DFT results

crystal, space group, method, theoretical smallest direct gap [eV]
cubic La₃Au₃As₄, "I-43d, #220", PBEsol, 0.834